Within DFT-HSE06, an interstitial O2 molecule in amorphous InGaZnO4 (cooled at 270 K/ps) (at a site beside a void where it rests at charge 0 as a triplet O2 molecule, with O bonded to no metal, and O bonded to no metal) (remark: a learned potential made the glass; not checked against measurements, and a related check on crystals missed; one site in one model) is found to have a transition level (0/2−) below E_c of 0.64 eV, an acceptor level (0/1−) below E_c of 1.00 eV and a double acceptor level (1−/2−) below E_c of 0.29 eV.